Q: What does HSE06 give for the V_O defect in quartz (silica) (P3_221) (charge -1, spin 1/2, about C1 symmetry, nucleus: O with 2 Si at 1.60 to 1.61 Å, 3.79 Å from the atom with the most spin) (remark: a lower, rearranged state exists)?
A: The principal ¹⁷O hyperfine value (smallest in size) is -8.01 MHz, the principal ¹⁷O hyperfine value (middle in size) is -8.08 MHz, the principal ¹⁷O hyperfine value (largest in size) is -10.3 MHz and the core-polarization part of the isotropic ¹⁷O hyperfine coupling is 0.32 MHz.